gas-phase reaction ZnI2 + HF → ZnFI + HI
functional: CCSD(T)//PBE0-D3(BJ)
remark: not checked against measurements; the saddle lies below the separated products; the barrier from the reactants' complex may be much higher
one-step activation enthalpy at 298 K relative to the separated reactants: 62.9 kJ/mol